First-principles data

| Compound | Symmetry | Method | Remark | Excess enthalpy over a mechanical mixture of Immm HfZr4N5 and Immm HfTi4N5 [meV/atom] |
|---|---|---|---|---|
| HfZrTi3N5 | Imm2 | r²SCAN+rVV10 | doubtful: it includes the strain energy of another functional's geometry | 29.84 |